gaseous NbCp(CO)4 (10 Pa mixed with 100 Pa of N2) was studied in unimolecular rate theory on ωB97M(2)//PBE0-D3(BJ) (remark: the same calculation in ωB97M-V missed its lab check on main-group rates; the fastest channel needs a change of spin, so may be far slower; a ground state's spin is unsure), where its upper bound on the total one-step unimolecular decomposition rate constant, as log10(k/s⁻¹), at 100 °C equals -7.8, its upper bound on the total one-step unimolecular decomposition rate constant, as log10(k/s⁻¹), at 200 °C equals -2.1, its upper bound on the total one-step unimolecular decomposition rate constant, as log10(k/s⁻¹), at 300 °C equals 1.6, its upper bound on the total one-step unimolecular decomposition rate constant, as log10(k/s⁻¹), at 400 °C equals 4.2 and its temperature at which the upper bound on the total single-step unimolecular decomposition rate constant reaches 0.01 s⁻¹ equals 205 °C.
The O atom (of those within 4 Å) whose 1s level changes most at an O vacancy holding one H (charge +1) in amorphous In-Ga-Zn oxide (In:Ga:Zn = 5:1:3) was studied in HSE06 ΔSCF on r²SCAN geometries (remark: not checked against measurements; a learned potential made the glass; some sites aren't minima in HSE06; some sites include a lasting rearrangement of the glass), where its 1σ spread of the O 1s core-level binding-energy shift over 18 sites equals 0.38 eV.